Simulation summary

thermal ALD, film: RuAl, starting surface: RuAl(100), Al-terminated, pulse sequence: Ru(CO)5, Al(C2H5)3, doses: 10 Pa for 2 s then 100 Pa for 10 s, with 5 s purges
functional: a mean-field microkinetic model on optB88-vdW//rev-vdW-DF2 (worse than guessing on published processes)
remark: this model missed its lab check; growth from the precursor alone may be false; the model has no sink for the precursor's carbon, so any that stays limits growth; no growth of RuAl, with solid C favoured; that may be false, as this functional puts deposition too far uphill; the co-reactant alone keeps depositing its own metal
net areal density of Al atoms added per cycle at 200 °C: 0.00 atoms/nm²
net areal density of Ru atoms added per cycle at 200 °C: 0.00 atoms/nm²

thermal ALD of CuAl2 on Al-terminated θ-CuAl2(001) from [Cu(iPr-amd)]2, then Al(CH3)3, then H2, doses: 10 Pa for 2 s then 100 Pa for 10 s then 100 Pa for 10 s, with 5 s purges, iPr-amd: N,N'-diisopropylacetamidinate
functional: a mean-field microkinetic model on r2SCAN+rVV10//rev-vdW-DF2 (worse than guessing on published processes)
remark: this model missed its lab check; the precursor already loosens a ligand as it lands; the model has no sink for the precursor's carbon, so any that stays limits growth; saturation is unsure, as dense layers rebuild the surface; growth, off the film's composition, with solid AlN favoured; the co-reactant alone keeps depositing its own metal; not yet steady
net areal density of Al atoms added per cycle at 300 °C: 0.91 atoms/nm²
net areal density of Cu atoms added per cycle at 300 °C: 0.84 atoms/nm²